Computed values

A Pt interstitial (Pt$_{\mathrm{i}}$) in InSb (dopant-favourable growth limit, μ_Pt − μ_Pt(elemental) = -1.27 eV) was studied in r²SCAN+rVV10 with HSE06 band edges (remark: an unsure finite-size correction; a lower state may be missing; not checked against measurements), where its formation energy in the 0 charge state with the Fermi level at the valence band maximum equals 2.28 eV and its energy of defect formation with the Fermi level at the gap centre equals 2.28 eV. A N interstitial (N$_{\mathrm{i}}$) in rutile TiO$_2$ (dopant-favourable growth limit, μ_N − μ_N(elemental) = -1.03 eV) was studied in r²SCAN with HSE06 band edges (remark: a lower state may be missing; an unsure finite-size correction; not checked against measurements), where its formation energy in the +5 charge state with the Fermi level at the valence band maximum equals -2.65 eV. Within r²SCAN with HSE06 band edges, O-site As (AsO) in bixbyite Sc$_2$O$_3$ (dopant-favourable growth limit, (Δμ_As, Δμ_O) = (0, -4.31) eV with respect to the elements) (remark: not checked against measurements) is found to have a formation energy in the +2 charge state with the Fermi level at the valence band maximum of -0.93 eV. K on Al's site in Al2SbAs (P-4m2) (an ordered alloy, in the growth that favours it most, with chemical potentials relative to the elements of -1.21 eV for K and -0.43 eV for Al) was studied in r²SCAN+rVV10 with HSE06 band edges (remark: not converged with the cell's size; the defect may not keep this charge in a larger cell; not checked against measurements), where its formation energy in the +3 charge state with the Fermi level at the valence band maximum equals 4.01 eV. Within r²SCAN with HSE06 band edges, Zn-site C (CZn) in ordered Mg$_{0.25}$Zn$_{0.75}$Se (P$\bar{4}$3m) (ordered alloy, under the most favorable growth conditions for the defect, Δμ_C = 0 eV and Δμ_Zn = -1.67 eV relative to the elemental phases) (remark: an unsure finite-size correction; not checked against measurements) is found to have a formation energy in the -4 charge state with the Fermi level at the valence band maximum of 15.32 eV. Within r²SCAN with HSE06 band edges, Sc on Ga's site in GaAl3P4 (P-43m) (an ordered alloy, in the growth that favours it most, with chemical potentials relative to the elements of -3.39 eV for Sc and -1.05 eV for Ga) (remark: not checked against measurements) is found to have a formation energy in the 0 charge state with the Fermi level at the valence band maximum of 1.61 eV and an energy of defect formation with the Fermi level at the gap centre of 1.61 eV. N-site Se (SeN) in Ta$_3$N$_5$ (Cmcm) (occupying 8f with 3 Ta neighbours averaging 2.01 Å, pure elements as chemical-potential references) was studied in hybrid DFT (HSE06) (remark: an unsure finite-size correction; not checked against measurements), where its formation energy in the +5 charge state with the Fermi level at the valence band maximum equals -3.05 eV. Within r²SCAN with HSE06 band edges, a Pt interstitial (Pt$_{\mathrm{i}}$) in ordered Hf$_{0.5}$Zr$_{0.5}$O$_2$ (P2$_1$) (ordered phase of the alloy, optimal growth conditions for incorporation, Pt chemical potential 0 eV relative to its elemental reference) (remark: a lower state may be missing; not checked against measurements) is found to have a formation energy in the +3 charge state with the Fermi level at the valence band maximum of -0.83 eV, a formation energy in the +2 charge state with the Fermi level at the valence band maximum of 0.56 eV, a formation energy in the +1 charge state with the Fermi level at the valence band maximum of 3.73 eV, a formation energy in the 0 charge state with the Fermi level at the valence band maximum of 6.37 eV, a formation energy in the -1 charge state with the Fermi level at the valence band maximum of 10.67 eV and a formation energy in the -4 charge state with the Fermi level at the valence band maximum of 23.70 eV. Al-site Sr (SrAl) in ordered Sc$_{0.125}$Al$_{0.875}$N (Cm) (ordered alloy structure, 2a position with 4 bonds to N averaging 1.91 Å in the host, growth conditions minimizing the defect formation energy, μ − μ(element) = -0.75 eV for Sr and -2.23 eV for Al) was studied in r²SCAN with HSE06 band edges (remark: the host itself is unstable; the chemical potentials are unsure; not converged with the cell's size; not checked against measurements), where its formation energy in the -1 charge state with the Fermi level at the valence band maximum equals 5.08 eV and its energy of defect formation with the Fermi level at the gap centre equals 2.41 eV. Zn-site Sb (SbZn) in ordered Mg$_{0.125}$Zn$_{0.875}$Se (F$\bar{4}$3m) (at the 4b lattice site of an ordered alloy, with 4 selenium neighbours averaging 2.47 Å from the site, grown to favour this defect most, with antimony at a chemical potential of 0 eV and zinc at -1.21 eV, taking the pure elements as zero) was studied in r²SCAN with HSE06 band edges (remark: not checked against measurements), where its formation energy in the +2 charge state with the Fermi level at the valence band maximum equals -0.17 eV, its formation energy in the +1 charge state with the Fermi level at the valence band maximum equals 0.19 eV, its formation energy in the 0 charge state with the Fermi level at the valence band maximum equals 2.13 eV, its formation energy in the -1 charge state with the Fermi level at the valence band maximum equals 4.54 eV and its energy of defect formation with the Fermi level at the gap centre equals 1.44 eV. Within hybrid DFT (HSE06), a B interstitial (B$_{\mathrm{i}}$) in β-Si$_3$N$_4$ (using elemental reference phases for the atomic chemical potentials) (remark: a lower state may be missing; not checked against measurements) is found to have a formation energy in the -4 charge state with the Fermi level at the valence band maximum of 23.04 eV. Within r²SCAN+rVV10 with HSE06 band edges, a Cl interstitial (Cl$_{\mathrm{i}}$) in CdTe (dopant-favourable growth limit, μ_Cl − μ_Cl(elemental) = -1.62 eV) (remark: a lower state may be missing; not checked against measurements) is found to have a formation energy in the +1 charge state with the Fermi level at the valence band maximum of 1.12 eV, a formation energy in the 0 charge state with the Fermi level at the valence band maximum of 2.06 eV, a formation energy in the -1 charge state with the Fermi level at the valence band maximum of 2.37 eV and an energy of defect formation with the Fermi level at the gap centre of 1.58 eV. A Cr interstitial (Cr$_{\mathrm{i}}$) in AlSb (dopant-favourable growth limit, μ_Cr − μ_Cr(elemental) = -0.13 eV) was studied in r²SCAN+rVV10 with HSE06 band edges (remark: a lower state may be missing; the defect may not keep this charge in a larger cell; an unsure finite-size correction; not checked against measurements), where its formation energy in the +3 charge state with the Fermi level at the valence band maximum equals 1.56 eV. Within r²SCAN+rVV10 with HSE06 band edges, Al-site Sc (ScAl) in ordered AlSb$_{0.75}$As$_{0.25}$ (P$\bar{4}$3m) (ordered alloy, under the most favorable growth conditions for the defect, Δμ_Sc = -2.02 eV and Δμ_Al = 0 eV relative to the elemental phases) (remark: not checked against measurements) is found to have a formation energy in the +1 charge state with the Fermi level at the valence band maximum of 2.26 eV, a formation energy in the 0 charge state with the Fermi level at the valence band maximum of 1.59 eV, a formation energy in the -1 charge state with the Fermi level at the valence band maximum of 3.44 eV and an energy of defect formation with the Fermi level at the gap centre of 1.59 eV. Within r²SCAN with HSE06 band edges, Sn-site K (KSn) in ordered inverse spinel Zn$_2$SnO$_4$ (P4$_1$22) (dopant-favourable growth limit, (Δμ_K, Δμ_Sn) = (-2.36, -3.41) eV with respect to the elements) (remark: not converged with the cell's size; not checked against measurements) is found to have a formation energy in the 0 charge state with the Fermi level at the valence band maximum of 6.70 eV. Within hybrid DFT (HSE06), interstitial Co in rhombohedral BaTiO3 (R3m) (with the pure elements as reservoirs) (remark: a lower state may be missing; not converged with the cell's size; a hybrid suits this metal reservoir poorly; not checked against measurements) is found to have a formation energy in the 0 charge state with the Fermi level at the valence band maximum of 3.98 eV. Within r²SCAN with HSE06 band edges + a polaron self-interaction correction, La on Si's site in Si2CN4 (Aea2) (with chemical potentials relative to the elements of -5.03 eV for La and -2.98 eV for Si) (remark: the host itself is unstable; the chemical potentials are unsure; not converged with the cell's size; not checked against measurements) is found to have a formation energy in the 0 charge state with the Fermi level at the valence band maximum of 3.51 eV. Al-site vanadium in ordered Ga$_{0.75}$Al$_{0.25}$P (P$\bar{4}$3m) (ordered alloy, under the most favorable growth conditions for the defect, Δμ_V = -1.72 eV and Δμ_Al = -1.37 eV relative to the elemental phases) was studied in r²SCAN with HSE06 band edges (remark: the defect may not keep this charge in a larger cell; not checked against measurements), where its formation energy in the +2 charge state with the Fermi level at the valence band maximum equals 1.55 eV. Within r²SCAN+rVV10 with HSE06 band edges, a H interstitial (H$_{\mathrm{i}}$) in ordered Mg$_{0.75}$Cd$_{0.25}$Te (P$\bar{4}$3m) (ordered phase of the alloy, optimal growth conditions for incorporation, H chemical potential -0.71 eV relative to its elemental reference) (remark: a lower state may be missing; not checked against measurements) is found to have a formation energy in the +1 charge state with the Fermi level at the valence band maximum of 0.64 eV, a formation energy in the -1 charge state with the Fermi level at the valence band maximum of 3.42 eV and an energy of defect formation with the Fermi level at the gap centre of 2.01 eV. Within hybrid DFT (HSE06), a C interstitial (C$_{\mathrm{i}}$) in ordered In$_{0.25}$Al$_{0.75}$P (P$\bar{4}$3m) (ordered alloy, chemical potentials referenced to the elemental phases) (remark: a lower state may be missing; not checked against measurements) is found to have a formation energy in the -2 charge state with the Fermi level at the valence band maximum of 8.53 eV. Within r²SCAN+rVV10 with HSE06 band edges, Te-site Ge (GeTe) in rhombohedral Bi$_2$Te$_3$ (R$\bar{3}$m) (6c site, nearest neighbors 3 Bi + 2 Te, mean bond length 3.36 Å, growth limit giving the lowest formation energy, Δμ(Ge) = 0 eV and Δμ(Te) = -0.45 eV vs. the elemental phases) (remark: not checked against measurements) is found to have a formation energy in the -2 charge state with the Fermi level at the valence band maximum of 2.28 eV and an energy of defect formation with the Fermi level at the gap centre of 1.44 eV. Interstitial Ti in Ge4Se3S (P-1) (an ordered alloy, with the pure elements as reservoirs) was studied in hybrid DFT (HSE06) (remark: a lower state may be missing; a hybrid suits this metal reservoir poorly; not checked against measurements), where its formation energy in the -1 charge state with the Fermi level at the valence band maximum equals 1.53 eV and its formation energy in the -2 charge state with the Fermi level at the valence band maximum equals 2.99 eV. Ta-site Ir (IrTa) in Aurivillius-phase SrBi$_2$Ta$_2$O$_9$ (Cmc2$_1$) (using elemental reference phases for the atomic chemical potentials) was studied in hybrid DFT (HSE06) (remark: a hybrid suits this metal reservoir poorly; not checked against measurements), where its formation energy in the -2 charge state with the Fermi level at the valence band maximum equals 12.99 eV. Si on Dy's site in Dy2O3 (Ia-3) (on the 24d site with 6 O neighbours at a mean 2.28 Å, in the growth that favours it most, with chemical potentials relative to the elements of 0 eV for Si and -2.05 eV for Dy) was studied in r²SCAN with HSE06 band edges (remark: the guest's 4f shell is frozen; not checked against measurements), where its formation energy in the +1 charge state with the Fermi level at the valence band maximum equals -1.47 eV and its energy of defect formation with the Fermi level at the gap centre equals 1.25 eV. A Pt interstitial (Pt$_{\mathrm{i}}$) in trigonal LiNbO$_3$ (using elemental reference phases for the atomic chemical potentials) was studied in hybrid DFT (HSE06) (remark: a lower state may be missing; a hybrid suits this metal reservoir poorly; not checked against measurements), where its formation energy in the -2 charge state with the Fermi level at the valence band maximum equals 13.54 eV. Ga-site Sr (SrGa) in GaSb (using elemental reference phases for the atomic chemical potentials) was studied in hybrid DFT (HSE06) (remark: an unsure finite-size correction; not converged with the cell's size; not checked against measurements), where its formation energy in the +1 charge state with the Fermi level at the valence band maximum equals 1.19 eV. Ga-site W (WGa) in ordered Ga$_{0.875}$Al$_{0.125}$As (F$\bar{4}$3m) (ordered alloy structure, 4a position with 4 bonds to As averaging 2.46 Å in the host, growth conditions minimizing the defect formation energy, μ − μ(element) = 0 eV for W and -0.75 eV for Ga) was studied in r²SCAN with HSE06 band edges (remark: not checked against measurements), where its formation energy in the +3 charge state with the Fermi level at the valence band maximum equals 2.48 eV, its formation energy in the +1 charge state with the Fermi level at the valence band maximum equals 1.87 eV, its formation energy in the 0 charge state with the Fermi level at the valence band maximum equals 2.82 eV, its formation energy in the -1 charge state with the Fermi level at the valence band maximum equals 4.12 eV and its energy of defect formation with the Fermi level at the gap centre equals 2.62 eV. Pb on Bi's site in BiSbTe3 (P2/m) (an ordered alloy, in the growth that favours it most, with chemical potentials relative to the elements of -0.97 eV for Pb and -0.67 eV for Bi) was studied in r²SCAN+rVV10 with HSE06 band edges (remark: an unsure finite-size correction; not checked against measurements), where its formation energy in the -1 charge state with the Fermi level at the valence band maximum equals 0.28 eV and its energy of defect formation with the Fermi level at the gap centre equals -0.02 eV.